Simulation summary

The neutral Pd vacancy (V_Pd) in Be12Pd in I4/mmm, #139 (52-atom cell, Be-rich) was studied in DFT (r2SCAN), where its formation energy equals 2.99 eV.

Within DFT (r2SCAN), a neutral Al antisite on the Mo site (Al_Mo) (site 3 of 3) in Mo3Cu4Al4 in Cm, #8 (33-atom cell, from the pure elements) is found to have a formation energy of -0.32 eV.

The neutral Nb vacancy (V_Nb) (site 1 of 2) in TaNb4C5 in R-3m, #166 (40-atom cell, from the pure elements) was studied in r2SCAN+SOC (remark: doubtful: it includes the strain energy of another functional's geometry), where its formation energy equals 4.42 eV.

Within DFT (r2SCAN), the neutral Pd vacancy (V_Pd) in Ba2Pd6SiAs in R-3m, #166 (30-atom cell, from the pure elements) is found to have a formation energy of 0.94 eV.

Within BEEF-vdW, a neutral I antisite on the Pb site (I_Pb) in La2PbI2 in R-3m, #166 (35-atom cell, from the pure elements) (remark: doubtful: it includes the strain energy of another functional's geometry) is found to have a formation energy of -1.14 eV.

The neutral H interstitial (H_i) in MgZn2O3 in P-3m1, #164 (48-atom cell, from the pure elements) was studied in hybrid DFT (HSE06) (remark: doubtful: it includes the strain energy of another functional's geometry), where its formation energy equals 2.76 eV.

The neutral Hf vacancy (V_Hf) (site 3 of 3) in Hf3NbAl2C2 in P3m1, #156 (32-atom cell, from the pure elements) was studied in hybrid DFT (HSE06) (remark: doubtful: it includes the strain energy of another functional's geometry), where its formation energy equals 6.38 eV.

A neutral Mo vacancy in Nb2MoN3 in P-6m2 (48-atom cell, from the pure elements) was studied in MACE-MPA-0 (machine-learned potential), where its formation energy equals -1.17 eV.

A neutral Hf vacancy in HfFe2Ge in Fm-3m (32-atom cell, from the pure elements) was studied in DFT (r2SCAN) (remark: doubtful: the run may have ended in a false, metastable or unconverged electronic or spin state), where its formation energy equals 2.04 eV.

The neutral O vacancy (Vac_O) (next to 2 Nb and 1 V) in VNbO4 in Pmma, #51 (24-atom cell, from the pure elements) was studied in DFT (r2SCAN), where its formation energy equals 5.65 eV.

A neutral Rh antisite on the Mg site (Rh_Mg) in Mg3RhPd2Ga3 in P-62m, #189 (27-atom cell, from the pure elements) was studied in hybrid DFT (HSE06) (remark: doubtful: it includes the strain energy of another functional's geometry), where its formation energy equals -0.13 eV.

A neutral P antisite on the As site (P_As) in a sheet of AsP5 (30-atom cell, As-rich) was studied in PET-OMat-S (machine-learned potential), where its formation energy equals -0.18 eV.

The neutral Ge vacancy (V_Ge) (site 4 of 10) in Ge10Si5C in P1, #1 (32-atom cell, from the pure elements) was studied in DFT (r2SCAN), where its formation energy equals 2.20 eV.

The neutral H interstitial (H_i) in Ti3Zn2N in P4132, #213 (24-atom cell, from the pure elements) was studied in DFT-PBEsol, where its formation energy equals -0.37 eV.

Within PBEsol+SOC, a neutral Si self-interstitial (Si_i) in Sn4Ge9Si3 in P1, #1 (32-atom cell, from the pure elements) (remark: doubtful: it includes the strain energy of another functional's geometry) is found to have a formation energy of 1.73 eV.

The neutral In vacancy (V_In) (site 1 of 3) in In3GaAs4 in Pm, #6 (32-atom cell, from the pure elements) was studied in SevenNet-l3i5 (machine-learned potential), where its formation energy equals 1.92 eV.

Within DFT (LDA), the neutral Al vacancy (V_Al) in YMn2Al2C in P4/mmm, #123 (24-atom cell, from the pure elements) (remark: doubtful: it includes the strain energy of another functional's geometry) is found to have a formation energy of 2.78 eV.

A neutral Ta self-interstitial (Ta_i) in Ca3TaN3 in Cmcm, #63 (28-atom cell, from the pure elements) was studied in DFT (r2SCAN), where its formation energy equals 5.47 eV.

A neutral C interstitial in Ba2Au3Zn4Sn in P-4m2 (30-atom cell, from the pure elements) was studied in hybrid DFT (HSE06) (remark: doubtful: it includes the strain energy of another functional's geometry), where its formation energy equals 2.85 eV.

Within DFT-PBEsol, a neutral As antisite on the In site (As_In) (site 4 of 4) in In4Ga4P3As5 in Pm, #6 (32-atom cell, from the pure elements) is found to have a formation energy of 1.37 eV.

The neutral Si vacancy (V_Si) (site 2 of 5) in Ge4Si7C in R3, #146 (24-atom cell, from the pure elements) was studied in rev-vdW-DF2 (remark: doubtful: it includes the strain energy of another functional's geometry), where its formation energy equals 1.38 eV.

Within DFT-PBEsol, the neutral C vacancy (Vac_C) in Zr2VCN2 in P3m1, #156 (24-atom cell, from the pure elements) is found to have a formation energy of 0.77 eV.

Within AM05, a neutral Rh antisite on the As site (Rh_As) in Rh2Ni2AsP in P4mm, #99 (24-atom cell, from the pure elements) (remark: doubtful: it includes the strain energy of another functional's geometry) is found to have a formation energy of 3.93 eV.

Within PET-OMat-S (machine-learned potential), a neutral Mn antisite on the La site (Mn_La) in La2MnRh4Ge3 in P-4m2, #115 (30-atom cell, from the pure elements) (remark: not the ground state) is found to have a formation energy of 3.57 eV.